1. Zr4PdCuGe4P2S2 [P-4m2, #115]: DFT (r2SCAN) bulk modulus 131 GPa
2. K2Br [P6_3/mmc, #194]: r2SCAN+rVV10 bulk modulus 8 GPa
3. Gd16Si7O36(AsO4) [P1]: DFT (r2SCAN) bulk modulus 137 GPa
4. ThHfN2 [R-3m, #166]: DFT (r2SCAN) bulk modulus 217 GPa
5. HfTi2Ta2C4As [P6_3/mmc, #194]: DFT-PBEsol bulk modulus 252 GPa
6. Be4Ga5Al3O16 [P-1, #2]: DFT (r2SCAN) bulk modulus 226 GPa
7. WRh [P4/mmm, #123]: DFT (r2SCAN) bulk modulus 318 GPa
8. barium bismuth oxide [P-1, #2]: DFT (r2SCAN) bulk modulus 90 GPa [lab value: BaBiO3 (C2/m): bulk modulus = 157 GPa (high-pressure X-ray diffraction)]
9. Zr3SnN [Cmcm, #63]: DFT (r2SCAN) bulk modulus 144 GPa
10. YSbO3 [R-3, #148]: r2SCAN+rVV10 bulk modulus 36 GPa
11. Zn4GaAl5Se12 [P1, #1]: DFT (r2SCAN) bulk modulus 36 GPa
12. YSi3 [P-6m2, #187]: r2SCAN+rVV10 bulk modulus 88 GPa